Calculated properties

Q: What does r2SCAN0 give for InCuTiCl6 [P312] (+0.75% biaxial strain in the (0001) plane)?
A: The theoretical smallest direct gap is 2.428 eV.

Task: estimate the PBEsol result for MnAl2HfO6 [R3] (remark: not the ground state; without LO-TO splitting).
Answer: top optical phonon 691 cm-1

Task: estimate the rev-vdW-DF2 result for Ta5W3 [Im-3m].
Answer: density of states within about 0.2 eV of the Fermi level 0.924 states/eV per atom

Q: What does HSE12s give for C7H3F2As [P2_1/m] (at 4 gigapascals) (remark: doubtful)?
A: The hole mass (harmonic mean over directions) is 1.833 m_e.

Task: estimate the HSE06 result for ordered Cd0.75Hg0.25Se [Pmm2].
Answer: theoretical band gap 1.09 eV

Q: What does r2SCAN give for CoPd6Al [P4/mmm] (remark: not the ground state; doubtful)?
A: The density of states within about 0.4 eV of the Fermi level is 0.996 states/eV per atom.

Q: What does PBEsol give for IrPb [P63/mmc]?
A: The bulk modulus is 148 GPa.

Task: estimate the r2SCAN result for LiBaBiICl5 [P1].
Answer: mean electron mass 0.77 m_e